| Formula | System | Theory | Remark | Activation energy relative to the separately adsorbed reactants [eV] |
|---|---|---|---|---|
| the reaction Ru(cymene)(tmm)* + O* → Ru(cymene)* + CH2C(CH2)CH2O* on Ru(0001) precovered with 7.5 O per nm² | 1.59 nm² cell, cymene: p-cymene, tmm: trimethylenemethane | r²SCAN+rVV10//rev-vdW-DF2 | the same calculation in rev-vdW-DF2 missed its lab check on clean surfaces' barriers; only an estimate, as no saddle converged | 0.73 |